DFT results

[r²SCAN+rVV10] polar o-phase (Pca21) ZrO2 (100) film with 6 layers of metal ions and vacuum on both sides, top and bottom surfaces each with 2 NH replacing oxygen per 26 Å² cell, polar direction c (remark: not checked against measurements): out-of-plane distance between metal-ion layers 1 and 2, numbered from each free surface and averaged over the two = 2.558 Å, out-of-plane distance between metal-ion layers 2 and 3, numbered from each free surface and averaged over the two = 2.646 Å, out-of-plane distance between metal-ion layers 3 and 4, numbered from each free surface and averaged over the two = 2.647 Å
[r²SCAN+rVV10] polar o-phase (Pca21) HfO2 (100) film with 6 layers of metal ions and vacuum on both sides, top and bottom surfaces each with 2 NH replacing oxygen per 25 Å² cell, polar direction c (remark: not checked against measurements): out-of-plane distance between metal-ion layers 1 and 2, numbered from each free surface and averaged over the two = 2.532 Å, out-of-plane distance between metal-ion layers 2 and 3, numbered from each free surface and averaged over the two = 2.620 Å, out-of-plane distance between metal-ion layers 3 and 4, numbered from each free surface and averaged over the two = 2.621 Å
[r²SCAN+rVV10] slab model of the monoclinic Hf0.5Zr0.5O2 (011) surface (P21/c, free-standing, 8 cation layers), alternating Hf and Zr planes, 1 O replaced by NH per 38 Å² cell on each surface (remark: not checked against measurements; sensitive to the arrangement of H): separation of cation layers 1 and 2 (layer 1 at the face with the higher vacuum level) = 1.299 Å, separation of cation layers 2 and 3 (layer 1 at the face with the higher vacuum level) = 2.252 Å, separation of cation layers 3 and 4 (layer 1 at the face with the higher vacuum level) = 1.497 Å, separation of cation layers 4 and 5 (layer 1 at the face with the higher vacuum level) = 2.169 Å, separation of cation layers 5 and 6 (layer 1 at the face with the higher vacuum level) = 1.496 Å, separation of cation layers 6 and 7 (layer 1 at the face with the higher vacuum level) = 2.237 Å